| Crystal | Method | Energy above the composition-weighted average of the unstrained binaries [meV per cation] |
|---|---|---|
| Sn in Al18Ga30N48 | HSE (32% exact exchange) | 9 |
| strained Al$_{35}$Ga$_{12}$In$_{1}$N$_{48}$:Ge with ε = −2% | HSE (32% exact exchange) | 60 |
| strained Al$_{28}$Ga$_{19}$In$_{1}$N$_{48}$:Sn with ε = +2% | HSE (32% exact exchange) | 28 |
| strained Al$_{16}$Ga$_{32}$N$_{48}$:C with ε = −0.5% | HSE (32% exact exchange) | 15 |